{"compound": "regular Si–Si bond near the relaxed Si0.25Ge0.75(001)/SiO2 interface", "system": "1.3 Å into the Si0.25Ge0.75 from interface 2, at a site bonded to 1 Ge + 2 O + 1 Si, Fermi level at the VBM of Si0.25Ge0.75", "method": "r2SCAN", "remark": "one site in one model; not checked against measurements", "formation energy relative to the as-built neutral site at charge 0 [eV]": 0.00}
{"compound": "regular Si atom (as a self-trapping site) near the interface of amorphous HfO2 on amorphous SiO2", "system": "2.2 Å into the amorphous SiO2 from interface 1, at a site bonded to 4 O, Fermi level at the VBM of amorphous HfO2", "method": "r2SCAN", "remark": "one site in one model; not checked against measurements", "formation energy relative to the as-built neutral site at charge 0 [eV]": 0.00}
{"compound": "a regular In atom (as a self-trapping site) near the interface of amorphous HfO2 on amorphous In3GaZn2O8", "system": "3.1 Å into the amorphous In3GaZn2O8 from interface 1, at a site bonded to 5 O, Fermi level at the VBM of amorphous In3GaZn2O8", "method": "HISS", "remark": "one site in one model; not checked against measurements", "formation energy relative to the as-built neutral site at charge 0 [eV]": 0.00}